[DFT-r2SCAN] LiAg₃Cl₄ [#121], S_Cl, 6.25% S doping (remark: doubtful): calculated maximum gap around the Fermi energy = 1.548 eV
[DFT-r2SCAN] Hf4FeGa [P4/mcc], Al substituting for Ga, 1 in 4: electronic density of states near the Fermi level (within about 0.4 eV) = 0.957 states/eV per atom
[HISS] CaPtSiGe₂ [#107], Sc_Ca, site fraction 1/5: electronic density of states near the Fermi level (within about 0.4 eV) = 0.243 states/eV per atom
[DFT-r2SCAN] Mg₃Ir₂PtIn₃ [#189], Pt_Ir⁰, 27-atom supercell, referenced to the pure elements: formation enthalpy = -0.84 eV
[SCAN] iron disilicide [#136]: calculated electronic band gap = 0.46 eV; vs measured: FeSi2 (β, Cmce): band gap 0.85 eV (direct, approximate)
[DD-RSH-CAM] Al₇P₆As [#44]: calculated maximum gap around the Fermi energy = 2.344 eV, calculated E_gap (HOMO-LUMO) = 2.344 eV
[LDA (VWN)] cubic perovskite BaNbO3 [Pm-3m], W substituting for Nb, 1 in 7: electronic density of states near the Fermi level (within about 0.4 eV) = 0.260 states/eV per atom
[DFT-PBEsol] Cd3Hg2Zn3S8 [P3m1], neutral S vacancy (site 3 of 8), 48-atom cell, from the pure elements: formation enthalpy = 1.41 eV
[SCAN+rVV10] Tl₂ReCl₂Br₄ [#12] (remark: not the ground state): highest spin moment of any atom = 2.391 Bohr magnetons
[SevenNet-0 (machine-learned potential)] Bi₂S₂Se [#71]: formation energy = -0.33 eV per atom
[DFT-r2SCAN] Sr₂TiRuO₆ [#123]: lattice parameter a = 5.567 Å, cell length c = 3.857 Å, calculated density = 5.837 g/cm^3, avg. NN distance r_NN = 2.102 Å, average distance d_avg from Ru to the 6 nearest atoms = 1.969 Å
[DFT-r2SCAN] Mg₃Y₃CuZnAl [#174], La_Y, site fraction 1/9: electronic density of states near the Fermi level (within about 0.4 eV) = 0.711 states/eV per atom
[DFT-PBEsol] TiRh6Al5 [Cmmm], (010) surface, 6.3 Å film: work function Φ = 4.88 eV
[optB88-vdW] LaPtAs [#194], V_La⁰, 24-atom supercell, referenced to the pure elements (remark: doubtful: it includes the strain energy of another functional's geometry): formation enthalpy = 4.61 eV
[PBE0@PBE] Ca₂ZrSnS₆ [#14], (010)-oriented surface, 7.0-Å-thick slab: conduction band minimum below the vacuum level = 3.98 eV
[PET-OMAD-S (machine-learned potential)] Ir₂Rh [#164]: formation energy = -0.01 eV per atom
[DFT (LDA)] MgC2 [P42/mnm], (100) surface, 11.8 Å film: calculated minimum vertical band gap = 2.549 eV
[DFT-HSE06] AlSCl, Cl_S⁰ in a sheet, cell size N_atoms = 36 (remark: doubtful: the step to a band edge, which was taken from another method's bands, may not hold here): ionization potential = 4.23 eV
[DFT-r2SCAN] Pt₇Ge [#225]: lattice parameter a = 7.875 Å
[PBE0@PBE] zinc blende aluminum arsenide [#216]: calculated electronic band gap = 2.73 eV; vs measured: band gap 2.2 eV (0 K)
[WC] YBiO3 [R-3]: mean atomic volume = 15.4 A^3/atom
[DFT-r2SCAN] silica [#72]: formation energy = -3.05 eV per atom; vs measured: SiO2 (alpha quartz, P3121): formation enthalpy -910.7 kJ/mol (single crystal, 298.15 K)
[PET-OMat-S (machine-learned potential)] SrAgGe₃ [#107]: softest optical mode frequency at q = 0 (negative if unstable) = 66.49 cm⁻¹
[MS-B86bl] NbPt₆Sn [#123], V_Sn⁰, cell size N_atoms = 32: electronic density of states near the Fermi level (within about 0.4 eV) = 0.474 states/eV per atom